| formula | symmetry | theory | minimum distance from Cu to its nearest neighbors [angstrom] | d_max from Cu to its first coordination shell [angstrom] |
|---|---|---|---|---|
| La4AgAuCu2Se8 | P2 | GGA-PBEsol | 2.399 | 2.413 |
| Be3Cu | C2/m | LDA | 2.234 | 2.672 |